Cs2NiTe2 [Cmmm, no. 65], temperature: 600, bands: hse06, doping: 21 | Boltzmann transport at a constant relaxation time (r²SCAN's bands fitted to HSE06's, with spin-orbit coupling) | Seebeck coefficient at 600 K and an electron concentration of 10²¹ cm⁻³ in the constant relaxation time approximation: -118 μV/K | electron conductivity effective mass at n = 10²¹ cm⁻³ and 600 K: 0.91 m₀ | complexity factor N_v*K* for n-type doping of 10²¹ carriers/cm³ at 600 K: 3.7 | power factor S²σ at optimal electron doping at 600 K for a relaxation time of 10 fs: 45.1 μW/(cm K²) | (S²σ)_max for electron doping along the highest-PF axis (CRTA, τ = 10 fs, T = 600 K): 83.2 μW/(cm K²) | best-to-worst-axis S²σ ratio at 600 K, at the electron concentration that maximises the best-axis S²σ: 169.8
CoPTe [P2_13, no. 198], temperature: 600, bands: hse06, doping: 21 | Boltzmann transport at a constant relaxation time (r²SCAN's bands fitted to HSE06's, with spin-orbit coupling) | Seebeck coefficient at 600 K and an electron concentration of 10²¹ cm⁻³ in the constant relaxation time approximation: -166 μV/K | electron conductivity effective mass at n = 10²¹ cm⁻³ and 600 K: 1.52 m₀ | complexity factor N_v*K* for n-type doping of 10²¹ carriers/cm³ at 600 K: 3.6 | power factor S²σ at optimal electron doping at 600 K for a relaxation time of 10 fs: 51.1 μW/(cm K²) | (S²σ)_max for electron doping along the highest-PF axis (CRTA, τ = 10 fs, T = 600 K): 51.1 μW/(cm K²) | best-to-worst-axis S²σ ratio at 600 K, at the electron concentration that maximises the best-axis S²σ: 1.0
TiNb2SbTe6 [Fmm2], temperature: 600, bands: hse06, doping: 21 | Boltzmann transport at a constant relaxation time (r²SCAN's bands fitted to HSE06's, with spin-orbit coupling) | Seebeck coefficient at 600 K and an electron concentration of 10²¹ cm⁻³ in the constant relaxation time approximation: -52 μV/K | electron conductivity effective mass at n = 10²¹ cm⁻³ and 600 K: 1.25 m₀ | complexity factor N_v*K* for n-type doping of 10²¹ carriers/cm³ at 600 K: 0.6 | power factor S²σ at optimal electron doping at 600 K for a relaxation time of 10 fs: 18.6 μW/(cm K²) | (S²σ)_max for electron doping along the highest-PF axis (CRTA, τ = 10 fs, T = 600 K): 20.0 μW/(cm K²) | best-to-worst-axis S²σ ratio at 600 K, at the electron concentration that maximises the best-axis S²σ: 1.3
dimorphite (As4S3) [Pnma, no. 62], temperature: 600, bands: hse06, doping: 21 | Boltzmann transport at a constant relaxation time (r²SCAN's bands fitted to HSE06's, with spin-orbit coupling) | Seebeck coefficient at 600 K and an electron concentration of 10²¹ cm⁻³ in the constant relaxation time approximation: -84 μV/K | electron conductivity effective mass at n = 10²¹ cm⁻³ and 600 K: 2.42 m₀ | complexity factor N_v*K* for n-type doping of 10²¹ carriers/cm³ at 600 K: 0.5 | power factor S²σ at optimal electron doping at 600 K for a relaxation time of 10 fs: 14.9 μW/(cm K²) | (S²σ)_max for electron doping along the highest-PF axis (CRTA, τ = 10 fs, T = 600 K): 30.8 μW/(cm K²) | best-to-worst-axis S²σ ratio at 600 K, at the electron concentration that maximises the best-axis S²σ: 14.0
AgP2 [P21/c], temperature: 600, bands: hse06, doping: 21 | Boltzmann transport at a constant relaxation time (r²SCAN's bands fitted to HSE06's, with spin-orbit coupling) | Seebeck coefficient at 600 K and an electron concentration of 10²¹ cm⁻³ in the constant relaxation time approximation: -105 μV/K | electron conductivity effective mass at n = 10²¹ cm⁻³ and 600 K: 0.82 m₀ | complexity factor N_v*K* for n-type doping of 10²¹ carriers/cm³ at 600 K: 3.5 | power factor S²σ at optimal electron doping at 600 K for a relaxation time of 10 fs: 37.5 μW/(cm K²) | (S²σ)_max for electron doping along the highest-PF axis (CRTA, τ = 10 fs, T = 600 K): 45.5 μW/(cm K²) | best-to-worst-axis S²σ ratio at 600 K, at the electron concentration that maximises the best-axis S²σ: 1.7
Cu16O7 [I-43m, no. 217], temperature: 600, bands: hse06, doping: 21 | Boltzmann transport at a constant relaxation time (r²SCAN's bands fitted to HSE06's, with spin-orbit coupling) | Seebeck coefficient at 600 K and an electron concentration of 10²¹ cm⁻³ in the constant relaxation time approximation: -124 μV/K | electron conductivity effective mass at n = 10²¹ cm⁻³ and 600 K: 1.44 m₀ | complexity factor N_v*K* for n-type doping of 10²¹ carriers/cm³ at 600 K: 2.1 | power factor S²σ at optimal electron doping at 600 K for a relaxation time of 10 fs: 35.8 μW/(cm K²) | (S²σ)_max for electron doping along the highest-PF axis (CRTA, τ = 10 fs, T = 600 K): 35.8 μW/(cm K²) | best-to-worst-axis S²σ ratio at 600 K, at the electron concentration that maximises the best-axis S²σ: 1.0
AuSiAs [R-3], temperature: 600, bands: hse06, doping: 21 | Boltzmann transport at a constant relaxation time (r²SCAN's bands fitted to HSE06's, with spin-orbit coupling) | Seebeck coefficient at 600 K and an electron concentration of 10²¹ cm⁻³ in the constant relaxation time approximation: -70 μV/K | electron conductivity effective mass at n = 10²¹ cm⁻³ and 600 K: 0.60 m₀ | complexity factor N_v*K* for n-type doping of 10²¹ carriers/cm³ at 600 K: 2.9 | power factor S²σ at optimal electron doping at 600 K for a relaxation time of 10 fs: 33.0 μW/(cm K²) | (S²σ)_max for electron doping along the highest-PF axis (CRTA, τ = 10 fs, T = 600 K): 49.3 μW/(cm K²) | best-to-worst-axis S²σ ratio at 600 K, at the electron concentration that maximises the best-axis S²σ: 2.0
NiO3Zn [R-3, no. 148], temperature: 600, bands: hse06, doping: 21 | Boltzmann transport at a constant relaxation time (r²SCAN's bands fitted to HSE06's, with spin-orbit coupling) | Seebeck coefficient at 600 K and an electron concentration of 10²¹ cm⁻³ in the constant relaxation time approximation: -212 μV/K | electron conductivity effective mass at n = 10²¹ cm⁻³ and 600 K: 3.21 m₀ | complexity factor N_v*K* for n-type doping of 10²¹ carriers/cm³ at 600 K: 2.1 | power factor S²σ at optimal electron doping at 600 K for a relaxation time of 10 fs: 39.6 μW/(cm K²) | (S²σ)_max for electron doping along the highest-PF axis (CRTA, τ = 10 fs, T = 600 K): 43.7 μW/(cm K²) | best-to-worst-axis S²σ ratio at 600 K, at the electron concentration that maximises the best-axis S²σ: 1.2
PtO2 [Cmce], temperature: 600, bands: hse06, doping: 21 | Boltzmann transport at a constant relaxation time (r²SCAN's bands fitted to HSE06's, with spin-orbit coupling) | Seebeck coefficient at 600 K and an electron concentration of 10²¹ cm⁻³ in the constant relaxation time approximation: -167 μV/K | electron conductivity effective mass at n = 10²¹ cm⁻³ and 600 K: 1.30 m₀ | complexity factor N_v*K* for n-type doping of 10²¹ carriers/cm³ at 600 K: 4.6 | power factor S²σ at optimal electron doping at 600 K for a relaxation time of 10 fs: 60.6 μW/(cm K²) | (S²σ)_max for electron doping along the highest-PF axis (CRTA, τ = 10 fs, T = 600 K): 79.3 μW/(cm K²) | best-to-worst-axis S²σ ratio at 600 K, at the electron concentration that maximises the best-axis S²σ: 1.9
As2S3 [R-3m, no. 166], temperature: 600, bands: hse06, doping: 21 | Boltzmann transport at a constant relaxation time (r²SCAN's bands fitted to HSE06's, with spin-orbit coupling) | Seebeck coefficient at 600 K and an electron concentration of 10²¹ cm⁻³ in the constant relaxation time approximation: -110 μV/K | electron conductivity effective mass at n = 10²¹ cm⁻³ and 600 K: 0.72 m₀ | complexity factor N_v*K* for n-type doping of 10²¹ carriers/cm³ at 600 K: 4.7 | power factor S²σ at optimal electron doping at 600 K for a relaxation time of 10 fs: 47.4 μW/(cm K²) | (S²σ)_max for electron doping along the highest-PF axis (CRTA, τ = 10 fs, T = 600 K): 61.6 μW/(cm K²) | best-to-worst-axis S²σ ratio at 600 K, at the electron concentration that maximises the best-axis S²σ: 2.9
AsPPt [P2_13, no. 198], temperature: 600, bands: hse06, doping: 21 | Boltzmann transport at a constant relaxation time (r²SCAN's bands fitted to HSE06's, with spin-orbit coupling) | Seebeck coefficient at 600 K and an electron concentration of 10²¹ cm⁻³ in the constant relaxation time approximation: -106 μV/K | electron conductivity effective mass at n = 10²¹ cm⁻³ and 600 K: 0.67 m₀ | complexity factor N_v*K* for n-type doping of 10²¹ carriers/cm³ at 600 K: 4.9 | power factor S²σ at optimal electron doping at 600 K for a relaxation time of 10 fs: 47.7 μW/(cm K²) | (S²σ)_max for electron doping along the highest-PF axis (CRTA, τ = 10 fs, T = 600 K): 47.7 μW/(cm K²) | best-to-worst-axis S²σ ratio at 600 K, at the electron concentration that maximises the best-axis S²σ: 1.0